First-principles data

Compound  Space group  Case  Theory  Remark  Result  expt.
In3PAsSb  #44  -  PBEsol  -  shear modulus (Hill average) 25.05 GPa; Young's modulus (Hill average) 65.01 GPa; Poisson's ratio (Hill average) 0.298; Vickers hardness (empirical estimate) 3.782 GPa; longitudinal speed of sound in a polycrystal 4.008 km/s; transverse speed of sound in a polycrystal 2.150 km/s  -
Si2N2O  #36  uniaxially strained by +1% along [001]  PBEsol  -  static dielectric constant 6.2  unstrained Si2N2O (Cmc21): static permittivity 4.8 (ceramic, at 10 GHz)
Au  #225  -  r2SCAN  -  bulk modulus 155 GPa  bulk modulus 166 GPa (fcc)
FeI2  -  2D slab  RPBE  -  magnetic moment 1.33 μB/atom  -
SnGeSiN4  #6  (100) biaxial strain, ε = -1.2%  PBE  -  electron effective mass 0.31 m_e  -
Mg2SnGeO4  #8  uniaxially strained by -2% along [100]  rev-vdW-DF2  doubtful  hole mass (harmonic mean over directions) 0.662 m_e  -
MgGaAlSe4  I-4  at 4 GPa  HSE06  -  computed smallest direct gap 3.502 eV  -
RuAlN  P4/nmm  -  PBE  -  volume 13.5 Å³/atom  -